| Formula | Space group | System | Theory | Remark | Surface formation energy [J m⁻²] |
|---|---|---|---|---|---|
| Ti2MoAu (1 1 0) surface | Fm-3m, No. 225 | d_slab = 4.5 Å | HSE06 | doubtful: it includes the strain energy of another functional's geometry | 2.04 |